Simulation summary

According to r²SCAN, Ca₂CuAu₃Ga₄ (P4̄m2, No. 115) has a plasma frequency of 5.46 eV, a rms Fermi velocity of 7.54 ×10⁵ m/s, a resistivity times mean free path of 12.8 ×10⁻¹⁶ Ω m², a lowest plasma frequency of 3.65 eV, a highest plasma frequency of 6.17 eV and a resistivity times mean free path along best axis of 10.0 ×10⁻¹⁶ Ω m². At the r²SCAN level, Zr2GeSi (P21/m) shows an elastic constant (C46) of 27.2 GPa.